DFT results

Within PBE, NiPdGe2(010) (P2_1/m) (7.1 Å film) is found to have an average nearest-neighbour interatomic distance of 2.382 angstrom, a film thickness (nucleus to nucleus) of 5.321 angstrom and a shortest interatomic distance d_min of 2.311 angstrom.

Within PBE, Cu2SrO3(100) (Pmmn) (4.0 Å film) is found to have an average nearest-neighbour interatomic distance of 1.950 angstrom, a film thickness (nucleus to nucleus) of 2.296 angstrom and a shortest interatomic distance d_min of 1.839 angstrom.

Within PBEsol, Pt2Mo-type Ni2V(010) (Immm) (8.8 Å film) is found to have an average nearest-neighbour interatomic distance of 2.459 angstrom, a film thickness (nucleus to nucleus) of 7.033 angstrom and a shortest interatomic distance d_min of 2.428 angstrom.

Within PBE, CrAgSe2(11-20) (R3m) (5.6 Å film) is found to have an average nearest-neighbour interatomic distance of 2.486 angstrom, a film thickness (nucleus to nucleus) of 4.078 angstrom and a shortest interatomic distance d_min of 2.438 angstrom.

Within PBE+D3(BJ), a sheet of AgSiF6 (P-1) (2 layers) is found to have an average nearest-neighbour interatomic distance of 1.760 angstrom, a distance between the outermost atomic planes of 6.838 angstrom and an average interlayer spacing of 4.030 angstrom.

Within PBE, MoSi2C3(010) (Imm2) (9.7 Å film) is found to have an average nearest-neighbour interatomic distance of 1.849 angstrom, a film thickness (nucleus to nucleus) of 8.137 angstrom and a shortest interatomic distance d_min of 1.771 angstrom.

Within r²SCAN, NaSbO2(001) (C2/c) (8.7 Å film) is found to have an average nearest-neighbour interatomic distance of 2.042 angstrom, a film thickness (nucleus to nucleus) of 6.564 angstrom and a shortest interatomic distance d_min of 1.902 angstrom.

The (110) surface of LiIrGa2 (Fm-3m) (10.6 Å film) was studied in PBEsol, where its average nearest-neighbour interatomic distance equals 2.562 angstrom, its film thickness (nucleus to nucleus) equals 9.067 angstrom and its shortest interatomic distance d_min equals 2.497 angstrom.

FeVB2(010) (Amm2) (4.5 Å film) was studied in PBE, where its average nearest-neighbour interatomic distance equals 1.936 angstrom, its film thickness (nucleus to nucleus) equals 2.919 angstrom and its shortest interatomic distance d_min equals 1.713 angstrom.

Within PBE, the (110) surface of CoAl3 (P4/mmm) (5.8 Å film) is found to have an average nearest-neighbour interatomic distance of 2.525 angstrom, a film thickness (nucleus to nucleus) of 4.060 angstrom and a shortest interatomic distance d_min of 2.410 angstrom.

Within PBEsol, rock salt InTe(001) (18.5 Å film) is found to have an average nearest-neighbour interatomic distance of 3.041 angstrom, a film thickness (nucleus to nucleus) of 16.07 angstrom and a shortest interatomic distance d_min of 2.981 angstrom.

B31 NiSi(100) (10.2 Å film) was studied in PBEsol, where its average nearest-neighbour interatomic distance equals 2.262 angstrom, its film thickness (nucleus to nucleus) equals 9.195 angstrom and its shortest interatomic distance d_min equals 2.225 angstrom.

A freestanding sheet of 4H-NbSe2 (P-6m2) (2 layers) was studied in PBE+D3(BJ), where its average nearest-neighbour interatomic distance equals 2.592 angstrom, its distance between the outermost atomic planes equals 9.498 angstrom and its average interlayer spacing equals 6.123 angstrom.

Within PBEsol, InCsTe3(010) (P2_1/c) (13.3 Å film) is found to have an average nearest-neighbour interatomic distance of 2.993 angstrom, a film thickness (nucleus to nucleus) of 11.59 angstrom and a shortest interatomic distance d_min of 2.771 angstrom.

Within PBEsol, the (110) surface of PtGa (P213) (10.4 Å film) is found to have an average nearest-neighbour interatomic distance of 2.522 angstrom, a film thickness (nucleus to nucleus) of 9.744 angstrom and a shortest interatomic distance d_min of 2.489 angstrom.

In4NPAs2(11-20) (R3m) (4.1 Å film) was studied in PBEsol, where its average nearest-neighbour interatomic distance equals 2.371 angstrom, its film thickness (nucleus to nucleus) equals 3.013 angstrom and its shortest interatomic distance d_min equals 2.067 angstrom.

Within PBE, NiPdGeSi(010) (Pmn2_1) (5.7 Å film) is found to have an average nearest-neighbour interatomic distance of 2.374 angstrom, a film thickness (nucleus to nucleus) of 4.742 angstrom and a shortest interatomic distance d_min of 2.297 angstrom.

A (100) slab of Ga3Ta2 (about 10 Å thick ({310} on the underlying cubic axes), with Zn for the outermost Ga) was studied in PBE, where its average nearest-neighbour interatomic distance equals 2.712 angstrom, its distance between the outermost atomic planes equals 8.716 angstrom and its nearest-neighbour distance from a substitution site to the rest of the slab equals 2.641 angstrom.

MgTe(110) (F-43m) (9.2 Å film) was studied in PBE, where its average nearest-neighbour interatomic distance equals 2.760 angstrom, its film thickness (nucleus to nucleus) equals 7.310 angstrom and its shortest interatomic distance d_min equals 2.748 angstrom.

Within PBE+D3(BJ), a freestanding sheet of ordered InSe0.5S0.5 (P-3m1) (3 layers) is found to have an average nearest-neighbour interatomic distance of 2.601 angstrom, a distance between the outermost atomic planes of 21.72 angstrom and an average interlayer spacing of 8.221 angstrom.

Al3NiRu2(100) (Cmmm) (4.1 Å film) was studied in PBEsol, where its average nearest-neighbour interatomic distance equals 2.514 angstrom, its film thickness (nucleus to nucleus) equals 2.308 angstrom and its shortest interatomic distance d_min equals 2.478 angstrom.

Within PBE, a freestanding sheet of ordered Bi2Te1.5S1.5 is found to have an average nearest-neighbour interatomic distance of 2.876 angstrom, a distance between the outermost atomic planes of 7.847 angstrom, a unit cell dimension a of 4.231 angstrom, a b of 7.264 angstrom, a Te–neighbour distance averaged over the 3 closest atoms of 3.101 angstrom and a S–neighbour distance averaged over the 3 closest atoms of 2.864 angstrom.

The (11-20) surface of CsCd4P3 (R-3m) (10.9 Å film) was studied in r²SCAN, where its average nearest-neighbour interatomic distance equals 2.706 angstrom, its film thickness (nucleus to nucleus) equals 9.863 angstrom and its shortest interatomic distance d_min equals 2.487 angstrom.

The (010) surface of Ti3MoN2 (Imm2) (6.2 Å film) was studied in r²SCAN, where its average nearest-neighbour interatomic distance equals 2.014 angstrom, its film thickness (nucleus to nucleus) equals 4.407 angstrom and its shortest interatomic distance d_min equals 1.945 angstrom.

ordered RuGe0.5Si0.5(100) (P2_1) (14.4 Å film) was studied in PBE, where its average nearest-neighbour interatomic distance equals 2.440 angstrom, its film thickness (nucleus to nucleus) equals 12.94 angstrom and its shortest interatomic distance d_min equals 2.393 angstrom.

Within PBE, ordered Mg0.5Zn0.5O(11-20) (R3m) (6.5 Å film) is found to have an average nearest-neighbour interatomic distance of 1.922 angstrom, a film thickness (nucleus to nucleus) of 4.933 angstrom and a shortest interatomic distance d_min of 1.868 angstrom.

Within PBEsol, the (0001) surface of InGaO3 (R-3) (4.7 Å film) is found to have an average nearest-neighbour interatomic distance of 1.994 angstrom, a film thickness (nucleus to nucleus) of 3.039 angstrom and a shortest interatomic distance d_min of 1.992 angstrom.

ordered Cd0.5Zn0.5Se0.5Te0.5(11-20) (R3m) (6.6 Å film) was studied in PBE, where its average nearest-neighbour interatomic distance equals 2.534 angstrom, its film thickness (nucleus to nucleus) equals 4.711 angstrom and its shortest interatomic distance d_min equals 2.407 angstrom.

Within PBEsol, the (100) surface of MnP-type FeP (Pnma) (10.2 Å film) (remark: not the ground state) is found to have an average nearest-neighbour interatomic distance of 2.199 angstrom, a film thickness (nucleus to nucleus) of 9.491 angstrom and a shortest interatomic distance d_min of 2.174 angstrom.

Within PBE+D3(BJ), a freestanding sheet of NbSSe (P6_3mc) (3 layers) is found to have an average nearest-neighbour interatomic distance of 2.509 angstrom, a distance between the outermost atomic planes of 15.59 angstrom and an average interlayer spacing of 6.170 angstrom.

A freestanding sheet of alpha-TiCl3 (2 layers) was studied in PBE+D3(BJ), where its average nearest-neighbour interatomic distance equals 2.413 angstrom, its distance between the outermost atomic planes equals 8.713 angstrom and its average interlayer spacing equals 5.896 angstrom.

Within PBEsol, the (110) surface of zinc-blende AlP (F-43m) (9.7 Å film) is found to have an average nearest-neighbour interatomic distance of 2.342 angstrom, a film thickness (nucleus to nucleus) of 8.095 angstrom and a shortest interatomic distance d_min of 2.318 angstrom.